Calculated properties

a free-standing (010) film of 6 cation layers cut from polar orthorhombic (Pca21) HfO2 (polar axis c, 2×1 cell, bare, doped with 2 La for Hf and 1 O vacancy per 53 Å² cell, dopants in the middle layers) was studied in r2SCAN+rVV10 (remark: not checked against measurements; includes the doped film's leaving its phase), where its ECN_av(La) equals 7.6, its mean La bond distance equals 2.500 Å, its mean La Bader charge equals 2.17 e, its d_min(La–La) equals 3.97 Å, its distance from the O vacancy to the nearest La atom equals 1.97 Å and its mean change in the vectors of bonds distant from the dopant sites equals 0.39 Å. Within r2SCAN+rVV10, a freestanding ZrO2 membrane with (001) faces and 6 cation layers, derived from the polar oIII polymorph (Pca2_1) (polar axis c, 1×2 cell, with 2 × (OH⁻ added on the positive face and H⁺ added on the negative face), doped with 1 La for Zr and 1 F for O per 53 Å² cell, dopants in the outermost cation layer at the polarization's negative face) (remark: not checked against measurements) is found to have an ECN_av(La) of 4.8, a mean La bond distance of 2.373 Å, a mean La Bader charge of 2.20 e, a mean cation-only coordination number of F of 2, a mean F bond distance of 2.460 Å and a mean F Bader charge of -0.79 e. Within r2SCAN+rVV10, an isolated AlN(0001) slab of 7 cation planes built from the P6_3mc wurtzite phase (2×2 cell, with 3 × (OH⁻ added on the positive face and H⁺ added on the negative face), doped with 1 La for Al per 33 Å² cell, dopants in the outermost cation layer at the polarization's negative face) (remark: not checked against measurements; includes a lasting rearrangement of the host) is found to have an ECN_av(La) of 2.7, a mean La bond distance of 2.200 Å, a mean La Bader charge of 1.72 e and a mean change in the vectors of bonds distant from the dopant sites of 0.00 Å.